{"compound": "ScGa2AlO6", "space_group": "Cm", "system": "+1.5% biaxial strain in the (100) plane, other dimensions held", "method": "MACE-MPA-0 (machine-learned potential)", "strain energy [meV/atom]": 4.334, "mean in-plane normal stress in the tension-positive convention [GPa]": 3.729}
{"compound": "Ti3MoSi4", "space_group": "Pm, #6", "system": "+3% uniaxial strain along [010], other dimensions held", "method": "PET-MAD-S 1.6 (machine-learned potential)", "strain energy [meV/atom]": 9.210, "applied uniaxial stress (σ > 0 for tension) [GPa]": 6.543}
{"compound": "Sc2Ge2O7", "space_group": "Fd-3m, #227", "system": "+1.6% biaxial strain in the (111) plane", "method": "rigid-ion Morse (force field)", "strain energy [meV/atom]": 4.329, "mean in-plane normal stress in the tension-positive convention [GPa]": 4.093}
{"compound": "MgCdZn2O4", "space_group": "R3m, #160", "system": "+2.25% biaxial strain in the (11-20) plane, other dimensions held", "method": "MACE-MPA-0+D3(BJ) (machine-learned potential)", "strain energy [meV/atom]": 10.73, "mean in-plane normal stress in the tension-positive convention [GPa]": 5.571}
{"compound": "TlGaPAs", "space_group": "Pmm2, #25", "system": "+2% uniaxial strain along [001]", "method": "r2SCAN+D3(BJ)", "strain energy [meV/atom]": 2.008, "applied uniaxial stress (σ > 0 for tension) [GPa]": 1.349}
{"compound": "TaNb3C4", "space_group": "P-6m2, #187", "system": "+2.4% biaxial strain in the (0001) plane", "method": "CHGNet 0.3.0 (machine-learned potential)", "strain energy [meV/atom]": 18.98, "mean in-plane normal stress in the tension-positive convention [GPa]": 9.921}
{"compound": "baddeleyite (ZrO2)", "system": "+3.6% shear strain between [010] and [001]", "method": "PET-OMat-S (machine-learned potential)", "strain energy [meV/atom]": 3.891, "shear component of the stress tensor [GPa]": 2.847}
{"compound": "Ba2TiSnO6", "space_group": "Amm2, #38", "system": "+2% uniaxial strain along [001], other dimensions held", "method": "DFT-PBE", "strain energy [meV/atom]": 2.919, "applied uniaxial stress (σ > 0 for tension) [GPa]": 3.604}
{"compound": "LuRu3C", "space_group": "Pm-3m, #221", "system": "+2.4% biaxial strain in the (110) plane", "method": "SevenNet-0 (machine-learned potential)", "strain energy [meV/atom]": 12.52, "mean in-plane normal stress in the tension-positive convention [GPa]": 5.973}
{"compound": "PtNi3Ge2Si2", "space_group": "Pm", "system": "-0.75% biaxial strain in the (001) plane", "method": "SevenNet-l3i5 (machine-learned potential)", "strain energy [meV/atom]": 0.772, "mean in-plane normal stress in the tension-positive convention [GPa]": -1.200}
{"compound": "Hf2SnGeO8", "space_group": "Immm", "system": "+0.5% biaxial strain in the (100) plane", "method": "DFT-PBEsol", "strain energy [meV/atom]": 0.660, "mean in-plane normal stress in the tension-positive convention [GPa]": 1.767}
{"compound": "In3GaN4", "space_group": "P3m1, #156", "system": "+1.5% biaxial strain in the (0001) plane", "method": "PBEsol+D3(BJ)", "strain energy [meV/atom]": 5.059, "mean in-plane normal stress in the tension-positive convention [GPa]": 3.995}
{"compound": "InOF", "space_group": "Fddd, #70", "system": "+1.5% biaxial strain in the (010) plane, other dimensions held", "method": "DFT-PBE", "remark": "doubtful", "strain energy [meV/atom]": 3.125}
{"compound": "GdRuNiSi2", "space_group": "I-4m2, #119", "system": "+1.5% uniaxial strain along [001]", "method": "SevenNet-l3i5 (machine-learned potential)", "strain energy [meV/atom]": 1.361, "applied uniaxial stress (σ > 0 for tension) [GPa]": 1.791}
{"compound": "Ta3S2", "space_group": "Aem2, #39", "system": "-3% biaxial strain in the (100) plane", "method": "DFT-PBE", "strain energy [meV/atom]": 28.40, "mean in-plane normal stress in the tension-positive convention [GPa]": -8.771}
{"compound": "La3AgSiS7", "space_group": "P63, #173", "system": "-1.5% biaxial strain in the (0001) plane, other dimensions held", "method": "DFT-PBE", "strain energy [meV/atom]": 4.823, "mean in-plane normal stress in the tension-positive convention [GPa]": -2.173}
{"compound": "K2BiSbO6", "space_group": "R3, #146", "system": "-3% biaxial strain in the (10-10) plane", "method": "MACE-MPA-0 (machine-learned potential)", "strain energy [meV/atom]": 10.13, "mean in-plane normal stress in the tension-positive convention [GPa]": -3.294}
{"compound": "BaSrTi2O6", "space_group": "P4/mmm", "system": "-1.5% biaxial strain in the (001) plane", "method": "rigid-ion Morse (force field)", "strain energy [meV/atom]": 4.245, "mean in-plane normal stress in the tension-positive convention [GPa]": -3.721}
{"compound": "Ge4SSe3", "space_group": "Pm, #6", "system": "-3% biaxial strain in the (001) plane, other dimensions held", "method": "rev-vdW-DF2", "strain energy [meV/atom]": 15.09, "mean in-plane normal stress in the tension-positive convention [GPa]": -3.727}
{"compound": "rhombohedral double perovskite Ba2BiSbO6", "system": "-0.8% biaxial strain in the (10-10) plane", "method": "MACE-MPA-0 (machine-learned potential)", "strain energy [meV/atom]": 1.092, "mean in-plane normal stress in the tension-positive convention [GPa]": -1.353}
{"compound": "4H-Ge", "space_group": "P63/mmc", "system": "+2% biaxial strain in the (0001) plane", "method": "PW91", "remark": "doubtful", "strain energy [meV/atom]": 7.813}
{"compound": "2H-Au", "system": "+5.4% shear strain between [1-100] and [0001]", "method": "DFT-r2SCAN", "remark": "doubtful", "strain energy [meV/atom]": 3.993}
{"compound": "MgS", "space_group": "P3m1, #156", "system": "+1% biaxial strain in the (0001) plane", "method": "PBEsol+D3(BJ)", "strain energy [meV/atom]": 1.293, "mean in-plane normal stress in the tension-positive convention [GPa]": 0.918}
{"compound": "HfTaCSi", "space_group": "R3m, #160", "system": "+2.4% biaxial strain in the (0001) plane", "method": "PET-MAD-S 1.6 (machine-learned potential)", "strain energy [meV/atom]": 11.86, "mean in-plane normal stress in the tension-positive convention [GPa]": 5.765}